Compound & Symmetry & Case & Theory & Result \\
\hline
hexagonal ZrCuAl & P-62m & - & PET-OMat-S (machine-learned potential) & frequency of the lowest Γ-point optical mode (negative values denote imaginary frequencies) 125.7 cm^-1 \\
GeO2 & Pnma & (100) surface, 9.7 Å film & DFT-LDA & electron affinity (EA) 4.58 eV \\
CoPt$_{5}$ & - & (110) slab, about 8 Å thick ({100} on the underlying cubic axes), with Fe for the outermost Co & DFT-LDA & calculated electronic band gap 0.00 eV \\
wurtzite zinc sulfide & - & Hf$_\text{Zn}$, 1 in 18 & r²SCAN & lattice constant a 3.836 Å; lattice parameter c 6.275 Å; mean dopant–neighbour distance over the 4 closest atoms 2.479 Å; relative change in volume per atom 2.061 % \\